First-principles data

According to DFT-r2SCAN, PdPtFe₄ in P2/m has a magnetic moment per atom of 2.1 μ_B/atom. At the DFT-HSE06 level, the (100) surface of Ni₈Nb in I4/mmm (11.2-Å-thick slab) shows a magnetic moment per atom of 0.5 μ_B/atom. At the SOGGA level, WMoBaO₆ in P312 shows a magnetic moment per atom of 0.2 μ_B/atom. At the DFT-PBEsol level, the (100) surface of Na3VBr6 in C2 (13.4 Å film) shows a magnetic moment per atom of 0.2 μ_B/atom. At the DFT-HSE06 level, the (110) surface of Ir₄Mn in I4/m (12.7-Å-thick slab) (remark: not the ground state) shows a magnetic moment per atom of 0.8 μ_B/atom. At the DFT-PBEsol level, the (100) surface of RuMnLaP₂ in I4̄m2 (8.0-Å-thick slab) shows a magnetic moment per atom of 0.3 μ_B/atom. According to DFT-PBEsol, the (100) surface of CuAl2-type FeGe₂ (8.7-Å-thick slab) has a magnetic moment per atom of 0.3 μ_B/atom. At the optPBE-vdW level, Li2RuSnO6 in Pnn2 shows a magnetic moment per atom of 0.2 μ_B/atom. At the SOGGA level, CoIr₂Sc₃ in P3̄m1 shows a magnetic moment per atom of 0.0 μ_B/atom. According to DFT-HSE06, a (0001)-oriented slab of Ru₃Ta (thickness of about 9 Å, with substitution of the outermost Ru by Co) (remark: doubtful: the cells may be in different spin or electronic states, so their differences needn't come from the stated change) has a magnetic moment per atom of 0.6 μ_B/atom. According to DFT-PBEsol, Ni₇Fe₅ in C2/m has a magnetic moment per atom of 1.4 μ_B/atom. At the DFT-HSE06 level, Pd₂GdSi₂ in Fmmm shows a magnetic moment per atom of 1.4 μ_B/atom.